Simulation summary

crystal & system & method & remark & Zr-91 spin-dipolar hyperfine constant A$_{dip}$ (A∥ = A$_{iso}$ + 2A_dip) [MHz] \\
\hline
monoclinic ZrO$_{2}$ & carbon–strontium defect pair (C$_{O}$–Sr$_{Zr}$), charge +1, spin 1/2, on the O site with 3 Zr at a mean 2.09 Å, about C1 symmetry, nucleus: Zr with 7 O at 2.02 to 2.42 Å and 1 C at 2.77 Å, 2.77 Å from the atom with the most spin & hybrid DFT (HSE06) & this charge is never the stable one; the isotropic part lacks core polarization & -1.59 \\